* the gas-phase dissociative electron attachment e⁻ + tmeda → (CH3)2NCH2CH2 + NMe2⁻, parent molecule: tetramethylethylenediamine: B2GP-PLYP-D3(BJ)//ωB97X-D3(BJ) (remark: not checked against measurements) thermodynamic threshold (T = 0 K) 2.73 eV
* otherwise clean Ge(001)-(2×1) surface, reaction SiH2Cl* → SiHCl* + H* (decomposition of an adsorbed fragment; the group's H moves to a surface Ge atom that is bonded to its site, and its Si atom bonds to a surface Ge atom that is bonded to its site) at neighbouring atoms of two dimers in one row (Ge-SiH2Cl and Ge-Cl), lateral cell area of 2.56 nm²: transition-state theory on HSE06-D3(BJ)//r2SCAN+rVV10 (remark: r2SCAN+rVV10 missed its lab check on barriers; a state with two lone dangling bonds may have a lower, spin-polarized form) log10 of the rate constant in s⁻¹ from the start of the path at 300 °C 6.3, log10 of the rate constant in s⁻¹ from the start of the path at 400 °C 7.2, log10 of the rate constant in s⁻¹ from the start of the path at 500 °C 7.9